Simulation summary

## monoclinic ordered In₀.₅Al₀.₅P₀.₇₅As₀.₂₅ [Pm, no. 6]
DFT-PBEsol results
calculated electronic band gap: 0.93 eV

## trigonal MoTiC [P3m1, no. 156]
optB86b-vdW results
calculated electronic band gap: 0.00 eV